Within PBEsol (partly with r²SCAN force constants) + T-matrix, substitutional vanadium on the silicon site in β-silicon nitride (charge state -1, 2 unpaired electrons) (remark: not checked against measurements; the defect's scattering is probably a little low; a charged defect's resonance can depend on the cell's size; leaves out scattering by the defect's spin or reorientation; this method makes the pure crystal's conductivity far too high) is found to have a frequency of the lowest phonon-scattering resonance, sharp or broad, determined from scattering phase shifts of 4.3 THz.
Substitutional silicon on the oxygen site in bixbyite indium oxide (Ia$\bar{3}$) (relaxed off-site Si, interstitial–vacancy-like configuration, defect charge +4) was studied in r²SCAN + T-matrix (remark: not checked against measurements; the defect's scattering is probably a little low; a charged defect's resonance can depend on the cell's size), where its frequency of the lowest phonon-scattering resonance, sharp or broad, determined from scattering phase shifts equals 1.5 THz.
Within r²SCAN + T-matrix, Sr on Mg's site in MgO (Fm-3m) (neutral) (remark: not checked against measurements) is found to have a frequency of the lowest phonon-scattering resonance, sharp or broad, determined from scattering phase shifts of 5.1 THz.
Substitutional phosphorus on the oxygen site in B4 zinc oxide (q = -1) was studied in HSE06 (partly with r²SCAN force constants) + T-matrix (remark: not checked against measurements; the defect's scattering is probably a little low; a charged defect's resonance can depend on the cell's size; the change in the bonds probably reaches beyond the atoms calculated), where its frequency of the lowest phonon-scattering resonance, sharp or broad, determined from scattering phase shifts equals 2.6 THz.